Computed values

amorphous InGaZnO4, O atom (bonded to 3 In and 1 Zn; 2.76 Å from the defect) at an O vacancy (charge 0; the missing O was bonded to 1 In and 3 Zn; nearest metals In at 1.5 Å, Zn at 2.0 Å, Zn at 2.1 Å, Zn at 2.2 Å and Ga at 3.9 Å)
functional: HSE06 on r2SCAN geometries
remark: such values missed their lab check; a learned potential made the glass
¹⁷O C_Q: 2.50 MHz